When the (001) surface of TiO2(B) (space group C2/m) (6.3 Å film) is calculated with MACE-MPA-0 (machine-learned potential), the surface energy is 0.34 J/m^2. As measured, TiO2 (rutile, P42/mnm) has a mean surface energy of 2.2 J/m² (calorimetry).